Crystal; Symmetry; Method; Remark; Formation energy from the elements [eV per atom]
RbInO2; R3m; GGA-PBEsol; -; -1.6
CdCu; P4/mmm; RPA@r2SCAN; -; 0.0
ZrTaVSi6; P2; SCAN+rVV10; doubtful: it includes the strain energy of another functional's geometry; -0.4
Ta4CN3; Cmm2; rev-vdW-DF2; doubtful: it includes the strain energy of another functional's geometry; -1.1